Computed values

CH3CH(CH3)NCHCH3 adsorbed on Al-terminated θ-CuAl2(001) by detailed balance with unit sticking on rev-vdW-DF2 (remark: this method missed its lab check on binding energies) -> log10 of the desorption rate constant in s⁻¹ (200 °C) -3.4, log10 of the desorption rate constant in s⁻¹ (300 °C) 0.5, log10 of the desorption rate constant in s⁻¹ (400 °C) 3.2
the reaction IrO(acac)* → IrO* + acac* on Ir(211), acac: acetylacetonate by harmonic transition-state theory on rev-vdW-DF2 (remark: this method missed its lab check on barriers; the barrier may be too low, as DFT didn't follow the whole path) -> log10 of the forward rate constant in s⁻¹ (200 °C) 6.9, log10 of the forward rate constant in s⁻¹ (300 °C) 7.9, log10 of the forward rate constant in s⁻¹ (400 °C) 8.6, log10 of the backward rate constant in s⁻¹ (300 °C, per site at unit coverages) 1.8
solid Ta(C9H20N3)(NMe2)4 (C9H20N3 has SMILES CCN=C([N-]C(C)(C)C)N(C)C), molecular crystal, SG P21/c, 4 f.u./primitive cell by PBE0-D4//rev-vdW-DF2 (remark: the same calculation in rev-vdW-DF2 missed its lab check on differences between like compounds) -> static sublimation energy (no vibrations) 99.0 kJ/mol, sublimation enthalpy at 298 K 96.3 kJ/mol, D4 dispersion part of the static sublimation energy 116.2 kJ/mol
monoclinic HfO2, La_Hf–H_i, net magnetization 1 μB (q = -1), 0 μB (q = -2), metastable geometry for q = -1 by DD-r2SCAN + one-dimensional multiphonon theory with HSE06 coupling (remark: one charge is never the lowest (negative U); the host also self-traps holes; from an extrapolated curve; other routes probably dominate; near or past the s-wave limit, so it only shows fast capture; depends on where the coupling is taken; such values missed their lab check badly, and real capture can be far faster) -> direct multiphonon capture cross-section at 300 K (hole capture at charge -2) 2.8e-18 cm²
gaseous SbCl3(NH3)⁺, doublet, cation of: amminetrichloroantimony by ωB97X-D3(BJ) -> Sb-Cl distance (center to ligand) 2.321 Å, Sb-N distance 2.196 Å, Cl-Sb-Cl angle 119 degrees, Cl-Sb-N angle 85 degrees
wurtzite Ga0.75Sc0.25N with 4.17% In on the cation sublattice, relaxed lattice parameters and positions (zero stress), one Ga34Sc12In2N48 SQS, no configurational averaging by DFT (r2SCAN) (remark: not checked against measurements) -> longitudinal sound speed along c at open circuit 7.24 km/s
gas-phase dissociative attachment (e + In(SiH3) → SiH3 + In⁻) by ωB97M-V//ωB97X-D3(BJ) (remark: not checked against measurements; an atom's spin-orbit lowering may be too small) -> thermochemical threshold energy at 0 K 1.83 eV
clean (110) surface of molybdenum, reaction C5H7O2* + H2O → Hacac + OH* at a full inhibitor layer of acetylacetone (enol) (bound by Hacac → C5H7O2* + ½ H2; 3.3 per nm²), lateral cell area 1.54 nm², under 10 Pa of gas by transition-state theory on rev-vdW-DF2//r2SCAN+rVV10 (remark: r2SCAN+rVV10 missed its lab check on layers' densities and losses; a higher saddle may lie on the way; includes a rearrangement of the surface; the reference surface relaxed to a lower form; with estimated vibrations) -> Arrhenius activation energy of the reaction from the adsorbed state (250 °C) 0.61 eV, log10 of the rate constant of the reaction from the adsorbed state in s⁻¹ (250 °C) 7.5
zinc-blende Si0.5Ge0.5, Va_Si–H_i, an ordered alloy, charge -1, spin 1, about C3v symmetry, nucleus: H with 1 Ge at 1.53 Å, part of the defect, 2.71 Å from the atom with the most spin by DD-PBE0 on HSE06 geometries -> isotropic ¹H hyperfine coupling a -1.14 MHz, axial ¹H hyperfine coupling b (A∥ = a + 2b) 0.38 MHz, net spin on the atom (in its Voronoi cell) 0.064 electrons
amorphous GeS2, reaction Ge-S + H2O → Ge-OH + H-S of one molecule with one Ge-S bond, at one 2.23 Å bond picked as typical, with the attacked Ge bonded to 4 S, and the leaving S to 2 Ge at an angle of 109° to the bond by rev-vdW-DF2 on r2SCAN+rVV10 geometries (remark: barely checked against measurements; a learned potential made the glass; other bonds change too; probably about 0.2 eV too low, to judge by coupled cluster on molecules; includes the molecule's move from another atom, where it may react more easily) -> activation barrier (from the molecule's lowest state beside the bond) 0.96 eV
RuCpEt(CO)2 adsorbed on hydroxylated α-Al2O3(0001), with 15.3 bridging OH per nm², molecularly adsorbed at 0.73 per nm² by HSE06-D3//r2SCAN+rVV10 (remark: not checked against measurements) -> adsorption energy (negative if bound) -0.92 eV
MgAl2O4 spinel (space group Fd-3m), interstitial As, in the growth that favours it most, with chemical potentials relative to the elements of 0 eV for As by r2SCAN with HSE06 band edges (remark: a lower state may be missing; an unsure finite-size correction; not checked against measurements) -> formation energy with Fermi level at valence band top (charge +5) -5.74 eV, formation energy with Fermi level at valence band top (charge +4) -3.39 eV, formation energy with Fermi level at valence band top (charge +3) -2.22 eV
oxygen vacancy occupied by one hydrogen atom in low-density amorphous InGaZnO4 (ρ = 5.53 g/cm³), average over sites by hybrid DFT (HSE06) (remark: a learned potential made the glass; not checked against measurements) -> reaction energy per H of filling the vacancy from H2 gas (negative if favourable) (charge 0 when empty and +1 when filled, Fermi level at the conduction band minimum) -0.20 eV, reaction energy per H of filling the vacancy from H2 gas (negative if favourable) (charge +2 when empty and +1 when filled, Fermi level at the conduction band minimum) -0.62 eV
A-type La2O3, point defect Va_La, net magnetization 0 μB (q = -1), 1 μB (q = -2), metastable geometry for q = -2 by DD-r2SCAN (remark: one charge is never the lowest (negative U)) -> mass-weighted displacement ΔQ between the charge states (-1/-2) 4.79 amu^½ Å, largest displacement of an atom between the charge states (-1/-2) 0.82 Å
gaseous Sn(OH)(OiPr)⁻, doublet, anion of: hydroxo(isopropoxo)tin by ωB97X-D3(BJ) -> Hirshfeld charge on the Sn atom -0.13 e, Hirshfeld charge on the hydroxo ligand -0.37 e, Hirshfeld charge on the isopropoxo ligand -0.49 e, Hirshfeld spin population on the Sn atom 0.87, Hirshfeld spin population on the hydroxo ligand 0.06, Hirshfeld spin population on the isopropoxo ligand 0.07
TaCl5/α-cristobalite SiO2(101) with 4.9 Si–CH3 nm⁻², molecularly adsorbed at 0.61 per nm² by r2SCAN+rVV10 -> deformation energy of the surface 0.05 eV, deformation energy of the adsorbate 0.13 eV, interaction energy of the deformed adsorbate and surface -0.54 eV, nonlocal dispersion term of the adsorption energy -0.35 eV, zero-point energy change on adsorption 0.01 eV, highest harmonic wavenumber of the adsorbate 422 cm-1
the gas-phase ligand exchange Cu(iPr-amd) + Al(CH3)2Cl → CuCl + Al(iPr-amd)(CH3)2, iPr-amd: N,N'-diisopropylacetamidinate by r2SCAN-D4//ωB97X-D3(BJ) (remark: not checked against measurements) -> reaction enthalpy at 298 K -86.8 kJ/mol
(2×2)-O/Ru(0001) (0.25 ML, hcp hollow), surface Ru atom (bonded to O and 9 Ru; 1.1 Å below the surface's top heavy atom; one of 12 alike) by PBEsol ΔSCF on r2SCAN+rVV10 geometries -> core-level Ru 3d5/2 binding energy (from the Fermi level, calibrated to one measured line) 280.07 eV, core-level Ru 3d5/2 binding-energy shift (relative to the substrate's own line) 0.08 eV
the aqueous cleavage of the Si-O bond of Si(OH)3-OSi(OH)3 (a cluster model of SiO2) by H3PO4, 3 further explicit waters, etchant at 1 mol/L, associative path by ωB97M-V/SMD//B3LYP-D4 (remark: this method missed its lab check) -> Gibbs energy of the reactant complex relative to the separated reactants (25 °C) 15.5 kJ/mol, Gibbs energy of the first intermediate relative to the separated reactants (adduct, 25 °C) 61.3 kJ/mol, Gibbs energy of the second intermediate relative to the separated reactants (adduct, 25 °C) 74.7 kJ/mol, Gibbs energy of the product complex relative to the separated reactants (25 °C) 19.8 kJ/mol
gaseous W(O)H2⁻, doublet, anion of: dihydridooxotungsten by r2SCAN-D4//ωB97X-D3(BJ) (remark: a ground state's spin is unsure) -> electronic energy of the quartet relative to the doublet 0.02 eV
a-InZnO (In:Zn = 1:2), Zn atom (bonded to 4 O; 2.55 Å from the defect) at interstitial H (charge +1; as a hydroxyl; nearest metals Zn at 2.4 Å, Zn at 2.6 Å, Zn at 2.6 Å, In at 2.7 Å and In at 2.8 Å) by HSE06 on r2SCAN geometries (remark: such values missed their lab check; a learned potential made the glass) -> quadrupole coupling C_Q of ⁶⁷Zn 15.3 MHz
isolated neutral Ru–La diatomic system, lowest state found, referenced to the free atoms by scalar-relativistic CCSD(T) (remark: not checked against measurements) -> interaction energy (1.2 Å apart) 94.03 eV, interaction energy (1.3 Å apart) 55.34 eV, interaction energy (1.4 Å apart) 31.24 eV, interaction energy (1.5 Å apart) 16.14 eV, interaction energy (1.6 Å apart) 6.733 eV
the gas-phase dissociative electron attachment e⁻ + Rh(MeCp)(C2H4) → Rh(C2H4)⁻ + MeCp by ωB97M-V//ωB97X-D3(BJ) (remark: not checked against measurements; spin-contaminated) -> thermochemical threshold energy at 0 K 2.84 eV
the gas-phase dissociative electron attachment e⁻ + SiMe3(OEt) → SiMe3⁻ + OEt by B2GP-PLYP-D3(BJ)//ωB97X-D3(BJ) (remark: not checked against measurements; a structure keeps a stray imaginary mode) -> thermochemical threshold energy at 0 K 4.25 eV